Crystal	Symmetry	Method	E_f [eV atom⁻¹]
Fe4NiO12Ti3	P1, no. 1	r²SCAN+U	-2.32